Calculated properties

PBE0-D3(BJ) predicts that the gas-phase reaction SiF4(thf) → SiF4 + THF (thf: tetrahydrofuran) has a sum of Wiberg-Mayer bond orders to the leaving ligand of 0.25, a relaxed force constant of the breaking bond of 14 N/m and a De (frozen fragment geometries) of 89 kJ/mol.